Computed values

Compound & Symmetry & System & Theory & Result \\
\hline
L12 Cu3Au & Pm-3m & (111) surface, 4.4 Å film & PBE & average nearest-neighbor distance ⟨d$_{NN}$⟩ 2.617 Å; vertical distance between the film's topmost and bottommost nuclei 2.437 Å; minimum distance between any two atoms 2.592 Å \\
monoclinic Mo$_4$S$_3$Se$_2$Te$_3$ & Cm & I dopant on a Te site ($\mathrm{I_{Te}}$) (site 1 of 3), I doping level: 16.7% & PBE+D3(BJ) & calculated maximum bandgap in the neighbourhood of the Fermi energy 0.462 eV; calculated energy of the lowest unoccupied state relative to the highest occupied state 0.000 eV \\